Simulation summary

Ni7Zn3 intermetallic (C2/m, #12) was studied in r2SCAN, where its electronic density of states near the Fermi level (within about 0.4 eV) equals 0.788 states/eV per atom, its DOS spin polarization near EF equals -45.40 % and its maximum atom-resolved spin moment equals 0.483 μ_B.

The point defect W(Cr) in hafnium chromium silicide Hf2CrSi2 (P4/mbm, #127) (1 in 6) was studied in WC, where its electronic density of states near the Fermi level (within about 0.4 eV) equals 0.519 states/eV per atom.

Mo3CAs (Cmcm, #63) was studied in HISS, where its electronic density of states near the Fermi level (within about 0.4 eV) equals 0.523 states/eV per atom.

Within SOGGA11, the neutral point defect Ta(Al) (next to 8 Ru) in Ta2Ru3IrAl2 intermetallic (P4mm, #99) (32-atom cell) is found to have an electronic density of states near the Fermi level (within about 0.4 eV) of 0.627 states/eV per atom.